Formula & Symmetry & System & Method & Result \\
\hline
monoclinic Fe$_{3}$MnNi$_{8}$ & C2/m & - & DFT (PBEsol) & average DOS within approximately ±0.4 eV of the Fermi level 0.965 states/eV per atom; electron spin polarization in an energy window around E$_{F}$ -38.58 %; highest spin magnetic moment among all atomic sites 2.789 μ_B \\
rhombohedral CuCN$_{2}$ & R-3m & - & DFT (r2SCAN) & D$_{calc}$ 4.265 g/cc; ⟨d$_{NN}$⟩ 1.457 Å; a-axis length 3.163 Å; c 13.96 Å; ⟨d⟩ from the Cu site to its 6 NNs 2.129 Å \\
trigonal LuZrSbO$_{6}$ & P312 & constrained to the LaZrSbO$_{6}$ lattice & PBEsol+SOC & calculated band gap 2.71 eV \\
monoclinic Mg$_{2}$PbZnTe$_{4}$ & Pm & - & SCAN & heat of formation -0.61 eV atom⁻¹ \\